Relaxed structures from a DFT study of the gas-phase abstraction Co(EtCp)2 + CH3 → Co(cyclo[C(CH2CH2)CHCHCHCH])(EtCp) + CH4

They can include metastable forms and fragments. Learned potentials proposed many of the starting structures.

A free molecule (14 C, 1 Co and 17 H atoms, triplet), relaxed in ωB97X-D3(BJ):
32
pbc="F F F"
Co -0.879 -0.396 0.525
C 2.205 -1.561 -1.18
H 3.179 -1.712 -1.654
H 2.119 -1.707 -0.101
C 1.055 -1.035 -1.97
H 1.025 -1.535 -2.957
H 1.211 0.037 -2.209
C -0.289 -1.19 -1.307
C -0.698 -2.281 -0.475
H -0.059 -3.095 -0.135
C -2.032 -2.038 -0.08
H -2.624 -2.651 0.6
C -2.494 -0.849 -0.753
H -3.486 -0.408 -0.654
C -1.435 -0.354 -1.539
H -1.449 0.548 -2.151
C 1.062 2.663 -0.697
H 0.372 2.144 -1.381
H 1.902 3.059 -1.288
H 0.521 3.523 -0.271
C 1.558 1.719 0.396
H 2.188 0.928 -0.042
H 2.212 2.274 1.092
C 0.458 1.07 1.195
C -0.863 1.56 1.394
H -1.304 2.433 0.915
C -1.55 0.618 2.208
H -2.598 0.675 2.504
C -0.614 -0.386 2.636
H -0.839 -1.235 3.28
C 0.616 -0.113 2.01
H 1.528 -0.704 2.089

A free molecule (14 C, 1 Co and 17 H atoms, singlet), relaxed in ωB97X-D3(BJ):
32
pbc="F F F"
Co 0.058 0.371 -0.48
C -1.608 1.303 -0.067
H -1.532 2.353 -0.384
H -1.837 1.253 1.006
C -2.533 0.458 -0.938
H -3.036 1.02 -1.738
H -3.296 -0.096 -0.372
C -1.48 -0.467 -1.49
C -0.555 -0.125 -2.514
H -0.695 0.685 -3.232
C 0.366 -1.249 -2.669
H 1.129 -1.336 -3.444
C 0.162 -2.108 -1.623
H 0.727 -3.015 -1.405
C -0.895 -1.551 -0.778
H -1.354 -2.055 0.074
C -0.341 -0.36 3.042
H -1.147 -0.612 2.337
H -0.478 -0.96 3.955
H -0.46 0.699 3.32
C 1.026 -0.626 2.415
H 1.113 -1.694 2.157
H 1.82 -0.424 3.155
C 1.313 0.182 1.176
C 0.999 1.548 0.936
H 0.42 2.195 1.593
C 1.452 1.889 -0.371
H 1.333 2.854 -0.86
C 2.165 0.754 -0.891
H 2.621 0.689 -1.879
C 2.083 -0.279 0.047
H 2.46 -1.293 -0.079
